La8Ir4Au in R-3m was studied in DFT-r2SCAN, where its volume equals 33.5 Å^3/atom.

Within DFT-r2SCAN, Fe3Sn2S2 in No. 166 is found to have a volume of 17.0 Å^3/atom.